N1 Ta1 (space group No. 187), vacancy-assisted Sb migration, on the N sublattice, in a pair with one N vacancy | optB86b-vdW on r²SCAN geometries (remark: not checked against measurements; a structure wasn't relaxed in its final electronic state; activation energies built on it missed their lab check) | migration energy in the (001) plane 4.39 eV | Em (3D), upper bound 6.36 eV | highest transition-state energy among the impurity hops, referenced to the ground-state impurity–vacancy complex 4.39 eV